r2SCAN gives monoclinic Cd4Mn2Se3Te3 [Pm, #6] a hole mass (harmonic mean over directions) of 0.236 m_e and a largest spin moment on one atom of 4.348 μB.

PBE+D3(BJ) gives β-InSe [P63/mmc, #194] (under 1 GPa) a volume of 28.3 Å³/atom.

r2SCAN gives Li4Mg2PbSn [R-3m] (-1.5% uniaxial strain along [0001]) a volume of 18.7 Å³/atom.

PBEsol predicts that Na6SbBi [P-6m2] (+2% uniaxial strain along [0001]) has a mean transverse strain of -0.140 %.